Relaxed structures from a DFT study of interstitial Ge at the 30° Shockley partial in Si (Fd-3m)

They can include metastable forms and reference structures, such as a clean host or a free molecule. Learned potentials proposed many of the starting structures, and made any amorphous part.

The defect in the dipole's cell (GeSi576), relaxed in r2SCAN:
577
Lattice="20.5541 -18.8822 0.9265 19.5229 18.8822 -0.7957 0 0 15.3992" pbc="T T T"
Si 11.988 6.636 -0.262
Si 12.004 9.012 -0.298
Si 27.565 9.828 -0.272
Si 25.376 6.683 -0.191
Si 25.359 9.029 -0.19
Si 14.243 9.796 -0.18
Si 16.548 3.529 -0.089
Si 16.5 5.884 -0.146
Si 23.168 5.888 -0.136
Si 18.724 6.667 -0.124
Si 18.708 9.023 -0.129
Si 20.93 9.808 -0.131
Si 14.279 12.161 -0.142
Si 20.942 12.165 -0.094
Si 16.518 12.947 -0.088
Si 23.16 12.953 -0.128
Si 23.197 15.309 -0.057
Si 16.605 15.305 0.012
Si 18.833 16.106 0.011
Si 12.376 -0.413 0.138
Si 14.548 0.386 0.063
Si 25.719 -2.737 0.245
Si 12.419 -2.779 0.263
Si 28.095 -6.677 0.418
Si 10.287 -6.034 0.433
Si 10.282 -3.726 0.436
Si 8.047 -6.723 0.554
Si 30.382 -6.02 0.6
Si 5.88 -2.771 0.674
Si 30.659 -3.718 0.752
Si 5.95 -0.391 0.852
Si 3.786 0.411 0.947
Si 32.808 -2.799 1.057
Si 39.553 -0.405 1.079
Si 37.359 0.397 1.136
Si 4.061 2.765 1.166
Si 6.33 3.528 1.246
Si 32.848 -0.415 1.319
Si 6.375 5.891 1.322
Si 33.115 3.607 1.432
Si 33.13 5.945 1.474
Si 8.626 6.638 1.525
Si 30.911 2.857 1.621
Si 28.698 6.716 1.59
Si 28.686 9.055 1.622
Si 10.904 9.771 1.632
Si 9.182 -0.624 1.717
Si 10.947 2.692 1.682
Si 26.543 3.546 1.747
Si 13.138 5.871 1.691
Si 26.501 5.9 1.714
Si 24.25 9.807 1.745
Si 28.865 -0.406 1.836
Si 24.345 2.748 1.826
Si 13.172 3.509 1.763
Si 19.839 5.882 1.808
Si 15.369 6.66 1.767
Si 22.055 6.668 1.791
Si 15.364 9.02 1.759
Si 22.036 9.021 1.788
Si 17.594 9.805 1.797
Si 17.617 12.164 1.839
Si 24.253 12.155 1.778
Si 19.844 12.954 1.845
Si 24.47 0.393 1.903
Si 17.675 2.742 1.857
Si 19.891 3.528 1.855
Si 19.907 15.31 1.931
Si 22.125 16.111 1.897
Si 15.591 -0.403 2.036
Si 22.265 -0.398 1.954
Si 11.242 0.366 2.035
Si 17.795 0.39 1.993
Si 17.961 -16.115 2.1
Si 20.187 -15.319 2.082
Si 20.164 -3.537 2.105
Si 15.719 -2.756 2.122
Si 22.376 -2.751 2.107
Si 20.237 -12.962 2.151
Si 15.819 -12.159 2.203
Si 22.467 -12.178 2.168
Si 15.819 -9.81 2.227
Si 22.486 -9.819 2.195
Si 18.035 -9.028 2.19
Si 24.719 -9.041 2.243
Si 18.012 -6.675 2.175
Si 24.709 -6.678 2.216
Si 13.568 -5.907 2.239
Si 20.228 -5.891 2.164
Si 13.522 -3.554 2.189
Si 26.934 -3.534 2.173
Si 30.908 0.594 2.239
Si 11.386 -9.065 2.343
Si 26.944 -5.894 2.302
Si 9.168 -2.884 2.327
Si 29.18 -2.731 2.263
Si 29.208 -9.864 2.415
Si 11.373 -6.728 2.368
Si 6.941 -5.953 2.499
Si 6.96 -3.615 2.55
Si 31.503 -6.755 2.551
Si 33.743 -5.944 2.722
Si 7.254 0.365 2.7
Si 33.919 -3.59 2.92
Si 36.128 -2.781 2.908
Si 2.717 -0.402 2.867
Si 0.526 0.401 2.924
Si 36.307 -0.415 3.069
Si 34.14 0.385 3.15
Si 7.474 2.705 3.154
Si 34.203 2.765 3.31
Si 32.024 6.715 3.416
Si 9.745 3.427 3.54
Si 29.793 3.707 3.508
Si 9.753 5.817 3.486
Si 29.786 6.018 3.523
Si 11.996 6.618 3.602
Si 25.388 6.681 3.646
Si 12.013 8.987 3.579
Si 27.58 9.814 3.573
Si 27.709 0.376 3.744
Si 14.314 2.732 3.728
Si 27.655 2.754 3.661
Si 23.228 3.532 3.75
Si 16.493 5.88 3.707
Si 23.179 5.886 3.708
Si 18.718 6.666 3.726
Si 18.707 9.022 3.723
Si 25.365 9.031 3.654
Si 14.246 9.788 3.685
Si 20.929 9.81 3.719
Si 14.278 12.153 3.73
Si 23.167 12.96 3.72
Si 21.02 2.744 3.785
Si 16.538 3.523 3.763
Si 20.948 12.167 3.757
Si 16.516 12.944 3.777
Si 23.22 15.315 3.793
Si 18.949 -0.396 3.906
Si 25.529 -0.402 3.867
Si 14.432 0.383 3.943
Si 21.152 0.391 3.876
Si 16.616 15.301 3.899
Si 18.834 16.106 3.887
Si 21.273 -16.113 4.002
Si 16.885 -15.312 4.05
Si 23.516 -15.32 4.025
Si 16.839 -3.542 4.046
Si 23.532 -3.541 4.039
Si 19.044 -2.75 4.016
Si 12.22 -0.43 4.044
Si 16.917 -12.957 4.111
Si 23.574 -12.961 4.097
Si 19.136 -12.171 4.085
Si 19.144 -9.815 4.112
Si 21.368 -9.032 4.116
Si 21.349 -6.676 4.097
Si 16.899 -5.894 4.101
Si 23.575 -5.897 4.123
Si 12.41 -2.776 4.119
Si 25.761 -2.749 4.062
Si 25.817 -12.187 4.163
Si 12.506 -9.836 4.239
Si 25.845 -9.819 4.183
Si 14.71 -9.031 4.161
Si 14.69 -6.682 4.152
Si 28.087 -9.043 4.305
Si 28.101 -6.662 4.255
Si 10.243 -5.914 4.289
Si 10.222 -3.554 4.298
Si 30.371 -3.456 4.28
Si 8.045 -6.723 4.403
Si 30.344 -5.85 4.373
Si 5.921 -2.789 4.52
Si 6.13 -0.427 4.64
Si 32.66 -2.744 4.727
Si 30.939 0.605 4.692
Si 3.923 0.394 4.752
Si 32.992 -0.404 5.04
Si 39.503 -0.405 4.976
Si 37.313 0.401 5.045
Si 4.081 2.758 5.007
Si 6.344 3.52 5.08
Si 33.131 3.613 5.25
Si 6.384 5.889 5.163
Si 30.93 2.861 5.344
Si 33.137 5.95 5.318
Si 8.631 6.644 5.369
Si 10.919 2.676 5.548
Si 28.693 6.726 5.482
Si 28.685 9.062 5.492
Si 10.878 9.837 5.451
Si 28.976 -0.36 5.625
Si 13.159 3.487 5.623
Si 26.537 3.549 5.582
Si 13.132 5.85 5.553
Si 26.495 5.904 5.562
Si 15.364 6.649 5.623
Si 22.056 6.668 5.632
Si 15.365 9.01 5.616
Si 22.036 9.02 5.634
Si 24.247 9.812 5.585
Si 24.249 12.156 5.628
Si 17.677 2.744 5.701
Si 24.339 2.748 5.679
Si 19.89 3.53 5.697
Si 19.841 5.884 5.652
Si 17.595 9.799 5.652
Si 17.62 12.157 5.694
Si 19.848 12.951 5.696
Si 22.139 16.11 5.747
Si 15.624 -0.404 5.838
Si 22.242 -0.4 5.827
Si 17.817 0.392 5.809
Si 24.44 0.393 5.788
Si 19.918 15.308 5.787
Si 20.183 -15.315 5.942
Si 20.17 -3.537 5.947
Si 22.387 -2.753 5.94
Si 17.956 -16.112 5.963
Si 20.235 -12.958 6.005
Si 15.824 -12.155 6.048
Si 22.465 -12.171 6.022
Si 22.487 -9.812 6.046
Si 18.037 -9.026 6.041
Si 18.011 -6.674 6.028
Si 20.228 -5.891 6.014
Si 13.526 -3.558 6.036
Si 26.921 -3.509 6.035
Si 15.719 -2.757 5.96
Si 11.085 0.345 5.987
Si 15.821 -9.807 6.076
Si 24.721 -9.032 6.094
Si 24.715 -6.668 6.065
Si 13.573 -5.909 6.081
Si 26.95 -5.877 6.143
Si 29.16 -2.687 6.104
Si 11.385 -9.066 6.166
Si 11.377 -6.73 6.168
Si 29.204 -9.855 6.259
Si 31.45 -6.658 6.349
Si 9.145 -2.873 6.306
Si 6.937 -5.955 6.352
Si 6.946 -3.619 6.429
Si 33.698 -5.903 6.559
Si 33.737 -3.535 6.685
Si 36.003 -2.767 6.723
Si 2.782 -0.402 6.668
Si 0.589 0.401 6.739
Si 7.089 0.395 6.655
Si 9.139 -0.622 6.963
Si 36.157 -0.4 6.951
Si 33.948 0.421 7.049
Si 7.446 2.725 7.024
Si 34.156 2.784 7.164
Si 29.842 3.562 7.339
Si 9.745 5.827 7.337
Si 32.027 6.723 7.262
Si 9.73 3.439 7.395
Si 29.825 5.919 7.362
Si 11.984 6.644 7.44
Si 11.993 9.025 7.402
Si 27.565 9.831 7.422
Si 27.828 0.445 7.547
Si 27.647 2.791 7.503
Si 25.367 6.699 7.479
Si 25.355 9.041 7.494
Si 14.233 9.807 7.521
Si 14.331 2.726 7.577
Si 21.007 2.745 7.631
Si 16.549 3.526 7.612
Si 23.212 3.537 7.593
Si 16.503 5.88 7.557
Si 23.166 5.89 7.555
Si 18.726 6.664 7.577
Si 18.712 9.02 7.575
Si 20.934 9.806 7.57
Si 14.254 12.176 7.561
Si 20.946 12.162 7.609
Si 16.498 12.954 7.614
Si 23.163 12.952 7.573
Si 25.621 -0.385 7.691
Si 21.099 0.392 7.725
Si 16.546 15.314 7.713
Si 23.208 15.307 7.65
Si 18.796 16.107 7.714
Si 21.289 -16.113 7.847
Si 12.377 -0.414 7.838
Si 18.9 -0.398 7.761
Si 14.549 0.382 7.763
Si 16.859 -15.317 7.904
Si 23.529 -15.321 7.867
Si 23.58 -12.962 7.941
Si 19.129 -12.173 7.937
Si 21.351 -6.674 7.946
Si 16.828 -3.54 7.891
Si 23.514 -3.532 7.885
Si 19.031 -2.751 7.855
Si 25.738 -2.737 7.908
Si 16.906 -12.959 7.963
Si 25.823 -12.192 8.008
Si 19.143 -9.816 7.962
Si 25.844 -9.822 8.031
Si 14.705 -9.032 8.011
Si 21.368 -9.031 7.966
Si 14.68 -6.683 8.004
Si 16.89 -5.892 7.951
Si 23.577 -5.89 7.971
Si 12.42 -2.78 7.963
Si 12.491 -9.815 8.087
Si 28.087 -6.656 8.103
Si 10.289 -6.034 8.132
Si 10.284 -3.726 8.135
Si 30.328 -3.428 8.117
Si 28.083 -9.039 8.153
Si 30.319 -5.826 8.229
Si 8.049 -6.722 8.251
Si 5.887 -2.771 8.379
Si 32.592 -2.716 8.611
Si 5.953 -0.39 8.554
Si 3.79 0.412 8.65
Si 39.549 -0.407 8.782
Si 37.355 0.394 8.841
Si 4.063 2.766 8.867
Si 6.331 3.531 8.946
Si 32.827 -0.367 8.988
Si 6.375 5.895 9.021
Si 33.113 3.621 9.124
Si 33.131 5.957 9.17
Si 8.624 6.645 9.222
Si 30.897 2.905 9.31
Si 28.694 6.732 9.284
Si 28.686 9.066 9.319
Si 10.873 9.837 9.298
Si 9.185 -0.625 9.418
Si 10.948 2.691 9.381
Si 26.505 3.618 9.399
Si 13.139 5.871 9.386
Si 26.482 5.952 9.389
Si 24.254 9.804 9.442
Si 24.33 2.761 9.515
Si 13.173 3.509 9.462
Si 19.842 5.88 9.507
Si 15.368 6.663 9.465
Si 22.058 6.667 9.488
Si 15.361 9.025 9.454
Si 22.04 9.018 9.488
Si 17.592 9.808 9.495
Si 17.611 12.167 9.534
Si 24.257 12.151 9.477
Si 19.84 12.954 9.542
Si 22.24 -0.392 9.639
Si 28.803 -0.297 9.562
Si 24.437 0.404 9.585
Si 17.677 2.74 9.557
Si 19.892 3.526 9.553
Si 19.894 15.311 9.621
Si 22.118 16.11 9.593
Si 15.593 -0.404 9.736
Si 11.245 0.366 9.735
Si 17.796 0.389 9.691
Si 17.959 -16.117 9.802
Si 20.185 -15.319 9.784
Si 20.148 -3.537 9.787
Si 15.722 -2.757 9.82
Si 22.352 -2.746 9.772
Si 20.236 -12.961 9.852
Si 15.82 -12.153 9.902
Si 22.466 -12.177 9.868
Si 15.82 -9.806 9.926
Si 22.483 -9.818 9.895
Si 18.035 -9.026 9.889
Si 24.716 -9.038 9.943
Si 18.011 -6.674 9.874
Si 24.703 -6.674 9.916
Si 13.57 -5.905 9.939
Si 20.227 -5.89 9.861
Si 13.525 -3.553 9.888
Si 26.86 -3.517 9.885
Si 29.056 -2.632 9.885
Si 30.888 0.65 9.905
Si 11.387 -9.061 10.042
Si 26.934 -5.882 9.995
Si 9.173 -2.884 10.029
Si 29.199 -9.855 10.108
Si 11.375 -6.724 10.068
Si 31.442 -6.659 10.196
Si 6.945 -5.955 10.199
Si 6.967 -3.617 10.251
Si 33.69 -5.904 10.407
Si 7.258 0.366 10.401
Si 33.691 -3.542 10.562
Si 35.982 -2.776 10.576
Si 2.716 -0.404 10.566
Si 0.524 0.4 10.623
Si 36.277 -0.419 10.76
Si 34.116 0.395 10.841
Si 7.476 2.706 10.853
Si 34.191 2.773 11.001
Si 32.027 6.724 11.116
Si 9.746 3.43 11.238
Si 29.78 3.743 11.202
Si 9.753 5.821 11.181
Si 29.784 6.046 11.222
Si 12.001 9.015 11.242
Si 27.597 2.901 11.317
Si 11.991 6.637 11.283
Si 25.386 6.688 11.349
Si 27.582 9.813 11.277
Si 27.576 0.581 11.355
Si 14.316 2.731 11.427
Si 23.225 3.537 11.45
Si 16.495 5.88 11.403
Si 23.178 5.89 11.409
Si 18.72 6.665 11.425
Si 18.708 9.022 11.419
Si 25.365 9.034 11.356
Si 14.236 9.806 11.369
Si 20.931 9.808 11.417
Si 14.26 12.175 11.405
Si 23.17 12.954 11.419
Si 21.019 2.745 11.485
Si 16.541 3.522 11.462
Si 20.948 12.165 11.452
Si 16.501 12.952 11.464
Si 23.22 15.311 11.487
Si 18.947 -0.396 11.607
Si 25.475 -0.372 11.552
Si 14.436 0.382 11.644
Si 21.148 0.393 11.576
Si 16.561 15.312 11.551
Si 18.797 16.107 11.559
Si 21.271 -16.115 11.701
Si 16.877 -15.311 11.746
Si 23.513 -15.322 11.725
Si 16.842 -3.541 11.746
Si 23.455 -3.536 11.716
Si 19.047 -2.749 11.714
Si 25.649 -2.732 11.736
Si 12.224 -0.43 11.745
Si 16.914 -12.956 11.81
Si 23.57 -12.964 11.797
Si 19.133 -12.171 11.785
Si 19.141 -9.815 11.812
Si 21.364 -9.034 11.816
Si 21.343 -6.677 11.797
Si 16.901 -5.892 11.801
Si 23.567 -5.893 11.822
Si 12.415 -2.776 11.82
Si 25.813 -12.192 11.863
Si 12.509 -9.829 11.939
Si 25.835 -9.826 11.883
Si 14.713 -9.026 11.861
Si 14.692 -6.679 11.852
Ge 30.264 -3.467 11.868
Si 28.075 -9.055 12.006
Si 28.071 -6.677 11.952
Si 10.245 -5.914 11.99
Si 10.226 -3.554 12
Si 8.047 -6.724 12.106
Si 30.304 -5.888 12.097
Si 5.921 -2.79 12.216
Si 6.131 -0.428 12.339
Si 30.908 0.627 12.333
Si 3.923 0.393 12.45
Si 32.609 -2.682 12.57
Si 32.956 -0.364 12.746
Si 39.491 -0.406 12.668
Si 37.297 0.396 12.735
Si 4.081 2.757 12.705
Si 6.344 3.519 12.779
Si 33.121 3.607 12.949
Si 6.384 5.886 12.862
Si 30.911 2.867 13.031
Si 33.134 5.946 13.019
Si 28.819 -0.169 13.147
Si 8.632 6.641 13.067
Si 10.889 9.818 13.141
Si 10.92 2.678 13.246
Si 13.129 5.86 13.239
Si 28.694 6.726 13.192
Si 28.687 9.062 13.198
Si 13.158 3.494 13.316
Si 26.526 3.574 13.302
Si 26.49 5.92 13.276
Si 15.363 6.654 13.314
Si 22.058 6.667 13.336
Si 15.361 9.016 13.301
Si 22.036 9.019 13.336
Si 17.593 9.802 13.343
Si 24.25 9.804 13.294
Si 24.25 12.151 13.331
Si 28.71 -2.444 13.388
Si 17.681 2.744 13.403
Si 24.334 2.758 13.384
Si 19.895 3.529 13.402
Si 19.843 5.883 13.354
Si 17.618 12.161 13.379
Si 19.846 12.952 13.387
Si 22.13 16.11 13.431
Si 15.627 -0.403 13.541
Si 22.234 -0.396 13.532
Si 17.822 0.392 13.514
Si 24.426 0.404 13.496
Si 19.906 15.31 13.46
Si 20.176 -15.319 13.639
Si 17.947 -16.116 13.658
Si 20.23 -12.962 13.704
Si 15.821 -12.157 13.748
Si 22.46 -12.176 13.721
Si 22.48 -9.817 13.746
Si 18.035 -9.027 13.742
Si 18.01 -6.674 13.729
Si 20.226 -5.891 13.716
Si 13.531 -3.557 13.738
Si 26.72 -3.551 13.704
Si 20.162 -3.536 13.654
Si 15.726 -2.756 13.664
Si 22.373 -2.749 13.651
Si 11.086 0.346 13.685
Si 15.819 -9.808 13.777
Si 24.713 -9.039 13.796
Si 24.703 -6.676 13.769
Si 13.575 -5.909 13.782
Si 11.387 -9.066 13.869
Si 11.378 -6.73 13.87
Si 26.945 -5.902 13.85
Si 29.207 -9.859 13.956
Si 31.472 -6.688 14.049
Si 9.143 -2.873 14.005
Si 6.937 -5.957 14.053
Si 6.944 -3.621 14.127
Si 33.718 -5.909 14.26
Si 30.757 -2.305 14.344
Si 33.814 -3.549 14.431
Si 36.051 -2.768 14.431
Si 2.777 -0.403 14.362
Si 0.584 0.399 14.431
Si 7.088 0.394 14.353
Si 36.151 -0.399 14.648
Si 9.138 -0.621 14.661
Si 7.446 2.723 14.723
Si 33.932 0.408 14.766
Si 34.147 2.774 14.868
Si 29.847 3.536 15.05
Si 9.746 5.825 15.036
Si 32.026 6.714 14.965
Si 9.73 3.438 15.094
Si 29.828 5.9 15.068
Si 27.837 0.422 15.241
Si 27.65 2.77 15.211
Si 14.329 2.732 15.273
Si 21.012 2.744 15.339
Si 23.219 3.536 15.306
Si 25.624 -0.386 15.389
Si 21.109 0.39 15.441
Si 21.286 -16.114 15.543
Si 18.906 -0.398 15.47
Si 16.852 -15.322 15.602
Si 23.526 -15.324 15.564
Si 23.578 -12.965 15.64
Si 19.126 -12.176 15.637
Si 21.349 -6.676 15.648
Si 16.834 -3.539 15.598
Si 23.502 -3.533 15.604
Si 19.039 -2.751 15.569
Si 16.903 -12.964 15.662
Si 25.822 -12.198 15.707
Si 19.141 -9.819 15.663
Si 25.844 -9.83 15.73
Si 14.705 -9.035 15.712
Si 21.365 -9.034 15.668
Si 14.68 -6.685 15.705
Si 16.89 -5.893 15.653
Si 23.574 -5.892 15.677
Si 12.491 -9.821 15.789
Si 28.086 -9.055 15.854
